Simulation summary

[SG4] MgCd2HgTe4 [P-42m], at 2 GPa: atomic volume = 32.5 Å³/atom
[LAK] monoclinic Sr3Ba3Te2Se4 [C2]: directionally averaged hole effective mass (harmonic mean) = 0.503 m0
[DFT-HSE06] wurtzite aluminum nitride, -2.4% biaxial strain in the (11-20) plane: theoretical bandgap energy = 5.80 eV [expt.: unstrained AlN (2H, P63mc): band gap = 6.2 eV (direct)]
[DFT-PBEsol] triclinic In2Y2SeS5 [P1]: average electron effective mass = 0.40 m0
[DFT (LDA)] trigonal Zn5CdS4Se2 [P3m1], +6.75% shear strain between [0001] and [11-20]: theoretical bandgap energy = 1.23 eV
[DFT-PBEsol] K2MnH5 [P4/mmm] (remark: not the ground state): net spin moment = 0.00 Bohr magnetons per atom
[DFT-PBEsol] orthorhombic In3Ir3ZrHf2Mg3 [Imm2]: ΔHf = -0.46 eV per atom
[HISS] trigonal ZnCdSnO3 [P-3m1]: softest optical mode frequency at q = 0 (negative if unstable) = -144.5 1/cm
[PBEsol+SOC] cubic CuCoHf2 [Fm-3m]: theoretical bandgap energy = 0.00 eV
[DFT-PBEsol] orthorhombic BaGe2O3 [Imma]: atomic volume = 18.3 Å³/atom
[PET-OMat-S (machine-learned potential)] trigonal NbTiSiC [P-3m1]: ΔHf = -0.68 eV per atom
[DFT-r2SCAN] tetragonal AgLa5 [P4/mmm]: softest optical mode frequency at q = 0 (negative if unstable) = 36.15 1/cm
[DFT-r2SCAN] trigonal Mo6Ta2Ti [P-31m]: e-ph resistivity at 300 K (I ∥ ab) = 8.545 μΩ·cm, c-axis resistivity due to electron-phonon scattering at 300 K = 6.934 μΩ·cm, electron-phonon mass enhancement parameter λ = 0.315, electronic MFP λe (T = 300 K) = 11.06 nm
[DFT-r2SCAN] tetragonal lithium tetraiodoaluminate (LiAlI4) [I-4], -0.5% biaxial strain in the (100) plane: atomic volume = 41.1 Å³/atom
[DFT-r2SCAN] stannite copper zinc germanium selenide [I-42m], +2% biaxial strain in the (001) plane, other dimensions held: theoretical bandgap energy = 0.00 eV [expt.: unstrained Cu2ZnGeSe4 (tetragonal): band gap = 1.63 eV]
[DFT-PBEsol] cubic In2Cu6N [Fm-3m]: atomic volume = 13.0 Å³/atom